First-principles data

1. a free-standing (001) film of 6 cation layers cut from polar orthorhombic (Pca21) HfO2, polar axis c, 1×2 cell, with 2 × (OH⁻ added on the positive face and H⁺ added on the negative face), doped with 2 In for Hf and 1 O vacancy per 52 Å² cell, dopants in the outermost cation layer at the polarization's negative face: r2SCAN+rVV10 (remark: this method missed its lab check) segregation energy from the film's middle (negative if favorable) -0.441 eV per In